PbZrO₃ (PZO) (R3̄c) by DD-r2SCANH -> theoretical smallest direct gap 4.381 eV
GaAlB₂N₄ (R3m), +2% (0001) biaxial strain by mBEEF -> energy relative to the unstrained cell 11.10 meV/atom, mean in-plane stress, positive in tension 11.59 GPa
Ba₂PtAl₂ intermetallic (R3̄m) by r2SCAN+SOC -> volume 33 Å³ per atom
Zr₆WPt intermetallic (I4/mmm), 3 GPa by EAM (force field) (remark: doubtful: it relaxed to a cell whose proportions differ from the given one's by over 8%) -> lowest optical phonon at the zone centre (negative if imaginary) 45.50 cm⁻¹
Y2ScRh3Ni3In3 (Imm2) by r2SCAN -> lattice constant a 4.613 Å, lattice constant b 13.87 Å, lattice constant c 6.379 Å, density 8.558 g/cm³, mean distance to the nearest neighbour 2.738 Å, shortest distance from Rh to its first shell of neighbours 2.688 Å
EuC2 (I4/mmm) by PBEsol+U -> theoretical band gap 0.0 eV
Cs2OsO2F4 (C2/m) by WC -> volume 18 Å³ per atom
W₂HfSi₂C₅ (P3m1) by PBEsol -> formation energy 0.3 eV per atom
Po₃TeCl₄ (Cm) by r2SCAN+D3(BJ) (remark: doubtful) -> hole mass (harmonic mean over directions) 1.336 m_e
GeC (germanium carbide) (P6̄m2) by HSE06 -> theoretical smallest direct gap 2.371 eV
barium iron rhodium phosphide (BaFeRhP₂) (I4̄m2) by r2SCAN -> density 6.289 g/cm³, mean distance to the nearest neighbour 2.489 Å, lattice constant a 3.875 Å, lattice constant c 12.59 Å, mean distance from the Fe site to its 4 nearest neighbours 2.268 Å
InGeCrF₆ (P3) by r2SCAN+rVV10 (remark: doubtful; without LO-TO splitting) -> highest zone-center phonon frequency 576 cm⁻¹
TiRu intermetallic (P4/mmm) by r2SCAN -> theoretical band gap 0.0 eV [experimental value: TiRu (B2, Pm-3m): band gap 0 eV (a metal, no gap)]
Hf4InGaN2 (P-6m2) by SevenNet-0 (machine-learned potential) -> volume 16 Å³ per atom
PtIn intermetallic (P6₃/mmc) by PBEsol -> resistivity times mean free path, ρλ (in the basal plane) 10.43 10⁻¹⁶ Ω m², resistivity times mean free path, ρλ (along c) 19.88 10⁻¹⁶ Ω m²
MgCaPt₂Al₂ intermetallic (P3̄m1) by MACE-MPA-0 (machine-learned potential) -> bulk modulus 66 GPa
Nb4RuAlC2 (P-6m2) by HSE06 -> theoretical band gap 0.0 eV
Ga₂Al₂N₃P (P3m1), +0.8% (0001) biaxial strain by HSE06 (remark: without LO-TO splitting) -> highest zone-center phonon frequency 753 cm⁻¹
Ba2ZrTaO6 (Fm-3m) by r2SCAN -> volume 14 Å³ per atom
InGaAsSb (R3m) by PBEsol -> lattice constant a 4.311 Å, lattice constant c 42.45 Å, density 5.561 g/cm³, mean distance to the nearest neighbour 2.590 Å
CsMgCuSe2 (Cmme) by LDA -> volume 26 Å³ per atom
stannite-type Cu₂HgSiTe₄, (110) biaxial strain, ε_∥ = +3%, ε_⊥ = 0 by r2SCAN -> mean distance to the nearest neighbour 2.637 Å, shortest distance from Hg to its first shell of neighbours 2.889 Å, longest distance from Hg to its first shell of neighbours 2.924 Å
Rb2PbCl6 (Fm-3m) by PBEsol -> theoretical smallest direct gap 1.159 eV
BaAgBi (P63/mmc) by WC (remark: doubtful: it includes the strain energy of another functional's geometry) -> formation energy -0.7 eV per atom